Sn on Ga's site with added H near the interface of amorphous Al2O3 on amorphous InGa3Zn2O8 (6.3 Å into the amorphous InGa3Zn2O8 from interface 1) was studied in TASK (remark: one site in one model; one charge is only metastable; the glass itself may hold the carrier; includes a wider rearrangement of the stack; its depth differs with its charge; the same calculation in HSE06 missed its lab check), where its thermodynamic transition level ε(+2/0) relative to the valence band maximum of amorphous InGa₃Zn₂O₈ equals 2.76 eV. O vacancy with added H near the amorphous HfO₂/amorphous InGa₃Zn₂O₈ interface (a-HfO₂ side of interface 1, d = 0.2 Å) was studied in HISS (remark: one site in one model; one charge is only metastable; the glass itself may hold the carrier; the passivant doesn't stay bonded at the defect; its depth differs with its charge; the same calculation in HSE06 missed its lab check), where its thermodynamic transition level ε(+3/+1) relative to the valence band maximum of amorphous InGa₃Zn₂O₈ equals 4.36 eV.